Calculated properties

## Zr2Ir2Au (space group P4/mbm)
r²SCAN results
imaginary part of the interband dielectric function at 0.5 eV: 79
imaginary part of the interband dielectric function at 0.75 eV: 54
imaginary part of the interband dielectric function at 1 eV: 33
imaginary part of the interband dielectric function at 1.25 eV: 29
imaginary part of the interband dielectric function at 1.5 eV: 22
imaginary part of the interband dielectric function at 2 eV: 20

## tetragonal ZrRhCu<sub>2</sub> (space group I4/mmm)
r²SCAN results
imaginary part of the interband dielectric function at 0.5 eV: 17
imaginary part of the interband dielectric function at 0.75 eV: 13
imaginary part of the interband dielectric function at 1 eV: 6.7
imaginary part of the interband dielectric function at 1.25 eV: 8.2
imaginary part of the interband dielectric function at 1.5 eV: 12
imaginary part of the interband dielectric function at 2 eV: 20

## orthorhombic YRhIn<sub>2</sub> (space group Cmcm)
r²SCAN results
imaginary part of the interband dielectric function at 3 eV: 15
imaginary part of the interband dielectric function at 5 eV: 8.0

## tetragonal RhPdPt<sub>2</sub> (space group P4/mmm)
r²SCAN results
imaginary part of the interband dielectric function at 0.5 eV: 120
imaginary part of the interband dielectric function at 0.75 eV: 67
imaginary part of the interband dielectric function at 1 eV: 50
imaginary part of the interband dielectric function at 1.25 eV: 41
imaginary part of the interband dielectric function at 1.5 eV: 33
imaginary part of the interband dielectric function at 2 eV: 24

## orthorhombic Nb<sub>5</sub>Ru<sub>6</sub>Ge (space group Immm)
r²SCAN results
imaginary part of the interband dielectric function at 0.5 eV: 59
imaginary part of the interband dielectric function at 0.75 eV: 42
imaginary part of the interband dielectric function at 1 eV: 39
imaginary part of the interband dielectric function at 1.25 eV: 38
imaginary part of the interband dielectric function at 1.5 eV: 37
imaginary part of the interband dielectric function at 2 eV: 34

## rhombohedral ordered PtGa<sub>0.75</sub>Al<sub>0.25</sub> (space group R3)
r²SCAN results
imaginary part of the interband dielectric function at 0.5 eV: 9.4
imaginary part of the interband dielectric function at 0.75 eV: 6.2
imaginary part of the interband dielectric function at 1 eV: 33
imaginary part of the interband dielectric function at 1.25 eV: 43
imaginary part of the interband dielectric function at 1.5 eV: 33
imaginary part of the interband dielectric function at 2 eV: 18

## tetragonal Y<sub>3</sub>ScAl<sub>4</sub> (space group P4/mmm)
r²SCAN results
imaginary part of the interband dielectric function at 3 eV: 15
imaginary part of the interband dielectric function at 5 eV: 4.4

## hexagonal Y<sub>3</sub>NiGa<sub>3</sub>Sn<sub>2</sub> (space group P-62m)
r²SCAN results
imaginary part of the interband dielectric function at 0.5 eV: 23
imaginary part of the interband dielectric function at 0.75 eV: 17
imaginary part of the interband dielectric function at 1 eV: 24
imaginary part of the interband dielectric function at 1.25 eV: 26
imaginary part of the interband dielectric function at 1.5 eV: 25
imaginary part of the interband dielectric function at 2 eV: 25

## tetragonal Ti<sub>4</sub>GaAs (space group P4/mcc)
r²SCAN results
imaginary part of the interband dielectric function at 3 eV: 11
imaginary part of the interband dielectric function at 5 eV: 9.0

## trigonal Ag<sub>2</sub>Au<sub>9</sub>Ga<sub>4</sub> (space group P-3m1)
r²SCAN results
imaginary part of the interband dielectric function at 0.5 eV: 117
imaginary part of the interband dielectric function at 0.75 eV: 49
imaginary part of the interband dielectric function at 1 eV: 29
imaginary part of the interband dielectric function at 1.25 eV: 18
imaginary part of the interband dielectric function at 1.5 eV: 13
imaginary part of the interband dielectric function at 2 eV: 8.9

## orthorhombic BaNiAs (space group Pnma)
r2SCAN+rVV10 results
imaginary part of the interband dielectric function at 0.5 eV: 4.7
imaginary part of the interband dielectric function at 0.75 eV: 16
imaginary part of the interband dielectric function at 1 eV: 14
imaginary part of the interband dielectric function at 1.25 eV: 11
imaginary part of the interband dielectric function at 1.5 eV: 13
imaginary part of the interband dielectric function at 2 eV: 10

## La2Pd6B (space group P-3m1)
r²SCAN results
imaginary part of the interband dielectric function at 0.5 eV: 16
imaginary part of the interband dielectric function at 0.75 eV: 19
imaginary part of the interband dielectric function at 1 eV: 23
imaginary part of the interband dielectric function at 1.25 eV: 19
imaginary part of the interband dielectric function at 1.5 eV: 18
imaginary part of the interband dielectric function at 2 eV: 16

## cubic PtSnGe (space group F-43m)
r²SCAN results
imaginary part of the interband dielectric function at 0.5 eV: 40
imaginary part of the interband dielectric function at 0.75 eV: 28
imaginary part of the interband dielectric function at 1 eV: 26
imaginary part of the interband dielectric function at 1.25 eV: 26
imaginary part of the interband dielectric function at 1.5 eV: 21
imaginary part of the interband dielectric function at 2 eV: 19

## monoclinic La<sub>3</sub>Pd<sub>2</sub>Al<sub>4</sub> (space group C2/m)
r²SCAN results
imaginary part of the interband dielectric function at 0.5 eV: 71
imaginary part of the interband dielectric function at 0.75 eV: 52
imaginary part of the interband dielectric function at 1 eV: 41
imaginary part of the interband dielectric function at 1.25 eV: 32
imaginary part of the interband dielectric function at 1.5 eV: 26
imaginary part of the interband dielectric function at 2 eV: 17

## Ca2AgGe (space group P4/mmm)
r²SCAN results
imaginary part of the interband dielectric function at 0.5 eV: 33
imaginary part of the interband dielectric function at 0.75 eV: 22
imaginary part of the interband dielectric function at 1 eV: 39
imaginary part of the interband dielectric function at 1.25 eV: 37
imaginary part of the interband dielectric function at 1.5 eV: 21
imaginary part of the interband dielectric function at 2 eV: 11

## monoclinic Sc<sub>6</sub>SiTe<sub>3</sub>S<sub>2</sub> (space group C2/m)
r²SCAN results
imaginary part of the interband dielectric function at 3 eV: 7.5
imaginary part of the interband dielectric function at 5 eV: 7.2

## tetragonal ZrCo<sub>2</sub>Al<sub>5</sub> (space group I4/mmm)
r²SCAN results
imaginary part of the interband dielectric function at 0.5 eV: 39
imaginary part of the interband dielectric function at 0.75 eV: 29
imaginary part of the interband dielectric function at 1 eV: 27
imaginary part of the interband dielectric function at 1.25 eV: 26
imaginary part of the interband dielectric function at 1.5 eV: 20
imaginary part of the interband dielectric function at 2 eV: 17

## Ti6Ge2Si (space group P-62m)
r²SCAN results
imaginary part of the interband dielectric function at 3 eV: 20
imaginary part of the interband dielectric function at 5 eV: 10

## orthorhombic Ti<sub>2</sub>RhPd<sub>5</sub> (space group Pbam)
r²SCAN results
imaginary part of the interband dielectric function at 0.5 eV: 16
imaginary part of the interband dielectric function at 0.75 eV: 13
imaginary part of the interband dielectric function at 1 eV: 24
imaginary part of the interband dielectric function at 1.25 eV: 41
imaginary part of the interband dielectric function at 1.5 eV: 49
imaginary part of the interband dielectric function at 2 eV: 50

## orthorhombic ZrTa<sub>5</sub> (space group Cmmm)
r²SCAN results
imaginary part of the interband dielectric function at 3 eV: 14
imaginary part of the interband dielectric function at 5 eV: 16

## tetragonal NbV<sub>2</sub>Ga (space group P4/mmm)
r²SCAN results
imaginary part of the interband dielectric function at 0.5 eV: 23
imaginary part of the interband dielectric function at 0.75 eV: 41
imaginary part of the interband dielectric function at 1 eV: 32
imaginary part of the interband dielectric function at 1.25 eV: 30
imaginary part of the interband dielectric function at 1.5 eV: 32
imaginary part of the interband dielectric function at 2 eV: 30

## tetragonal Ta<sub>4</sub>CoRh (space group P4/mcc)
r²SCAN results
imaginary part of the interband dielectric function at 0.5 eV: 102
imaginary part of the interband dielectric function at 0.75 eV: 74
imaginary part of the interband dielectric function at 1 eV: 50
imaginary part of the interband dielectric function at 1.25 eV: 44
imaginary part of the interband dielectric function at 1.5 eV: 43
imaginary part of the interband dielectric function at 2 eV: 27

## hexagonal SrRh<sub>6</sub>Si<sub>3</sub>As (space group P-6m2)
r²SCAN results
imaginary part of the interband dielectric function at 0.5 eV: 18
imaginary part of the interband dielectric function at 0.75 eV: 33
imaginary part of the interband dielectric function at 1 eV: 29
imaginary part of the interband dielectric function at 1.25 eV: 22
imaginary part of the interband dielectric function at 1.5 eV: 23
imaginary part of the interband dielectric function at 2 eV: 24

## cubic ordered InSb<sub>0.125</sub>As<sub>0.875</sub> (space group F-43m)
r2SCAN+rVV10 results
imaginary part of the interband dielectric function at 0.5 eV: 2.5
imaginary part of the interband dielectric function at 0.75 eV: 2.3
imaginary part of the interband dielectric function at 1 eV: 2.3
imaginary part of the interband dielectric function at 1.25 eV: 2.6
imaginary part of the interband dielectric function at 1.5 eV: 3.2
imaginary part of the interband dielectric function at 2 eV: 9.0

## cubic Sc<sub>6</sub>Ni<sub>16</sub>Al<sub>7</sub> (space group Fm-3m)
r²SCAN results
imaginary part of the interband dielectric function at 0.5 eV: 122
imaginary part of the interband dielectric function at 0.75 eV: 47
imaginary part of the interband dielectric function at 1 eV: 25
imaginary part of the interband dielectric function at 1.25 eV: 23
imaginary part of the interband dielectric function at 1.5 eV: 25
imaginary part of the interband dielectric function at 2 eV: 16

## 1T-Nb<sub>2</sub>CS<sub>2</sub> (space group P-3m1)
r2SCAN+rVV10 results
imaginary part of the interband dielectric function at 3 eV: 13
imaginary part of the interband dielectric function at 5 eV: 12

## tetragonal Ba<sub>5</sub>Cu<sub>2</sub>In (space group I4/mcm)
r²SCAN results
imaginary part of the interband dielectric function at 0.5 eV: 55
imaginary part of the interband dielectric function at 0.75 eV: 37
imaginary part of the interband dielectric function at 1 eV: 29
imaginary part of the interband dielectric function at 1.25 eV: 24
imaginary part of the interband dielectric function at 1.5 eV: 18
imaginary part of the interband dielectric function at 2 eV: 10

## rhombohedral Nb<sub>7</sub>Ir<sub>6</sub> (space group R-3m)
r²SCAN results
imaginary part of the interband dielectric function at 3 eV: 23
imaginary part of the interband dielectric function at 5 eV: 13

## MgRh3Ga2 (space group P4/mmm)
r²SCAN results
imaginary part of the interband dielectric function at 0.5 eV: 17
imaginary part of the interband dielectric function at 0.75 eV: 23
imaginary part of the interband dielectric function at 1 eV: 22
imaginary part of the interband dielectric function at 1.25 eV: 21
imaginary part of the interband dielectric function at 1.5 eV: 22
imaginary part of the interband dielectric function at 2 eV: 17

## tetragonal SrIrSn<sub>3</sub> (space group I4mm)
r²SCAN results
imaginary part of the interband dielectric function at 3 eV: 11
imaginary part of the interband dielectric function at 5 eV: 8.9

## cubic CaAu<sub>2</sub>Bi (space group Fm-3m)
r²SCAN results
imaginary part of the interband dielectric function at 0.5 eV: 43
imaginary part of the interband dielectric function at 0.75 eV: 28
imaginary part of the interband dielectric function at 1 eV: 28
imaginary part of the interband dielectric function at 1.25 eV: 29
imaginary part of the interband dielectric function at 1.5 eV: 24
imaginary part of the interband dielectric function at 2 eV: 13

## AuCd-type MoIr
r²SCAN results
imaginary part of the interband dielectric function at 3 eV: 37
imaginary part of the interband dielectric function at 5 eV: 14